DFT results

Compound & Space group & Case & Functional & Work function Φ [eV] \\
\hline
(105) BaMnSb$_2$ surface & I4/mmm, No. 139 & - & DFT (r2SCAN) & 3.32 \\
(010) Mn$_5$SiO$_{12}$ surface & Cmmm, No. 65 & - & r2SCAN+U & 7.51 \\
nickeline (NiAs) & - & (10-11)-oriented surface, NSP calculation & DFT (r2SCAN) & 4.92 \\
(0001) Cr$_4$InGeC$_2$ surface & P6$_3$/mmc, No. 194 & - & DFT (r2SCAN) & 4.47 \\
Cr2Mn3H5 & P-3m1 & (10-12) surface & DFT (r2SCAN) & 4.12 \\
(110) Ta$_2$TcC$_2$ surface & P4/nmm, No. 129 & - & DFT (r2SCAN) & 4.01 \\
(010) Co$_2$RuBe$_3$ surface & C2/m, No. 12 & - & DFT (r2SCAN) & 4.74 \\
(11-24) TiTaB$_4$ surface & P6/mmm, No. 191 & - & DFT (r2SCAN) & 4.28 \\
ThFe2 & P63/mmc & (11-20) surface & DFT (r2SCAN) & 3.37 \\
(001) Cr$_3$Mn$_2$ surface & I4/mmm, No. 139 & - & r2SCAN+rVV10 & 4.00 \\
(111) Fe$_2$MnGe surface & P4/mmm, No. 123 & - & DFT (r2SCAN) & 4.45 \\
(211) Co$_5$Si$_3$ surface & I4/mcm, No. 140 & - & DFT (r2SCAN) & 4.67 \\